First-principles data

Compound, Space group, Functional, Remark, Result
tetragonal Zr3PdZn2, #123, PBEsol, -, lattice parameter a 3.320 Å; c-axis length 9.746 Å; ρ 7.896 g/cm³; nearest-neighbor distance averaged over all atoms 2.853 Å
monoclinic Sn2GeSe2S, #8, LDA, doubtful: it includes the strain energy of another functional's geometry, mixing enthalpy with respect to P3m1 Sn2GeSe3 and P3m1 Sn2GeS3 5.283 meV/atom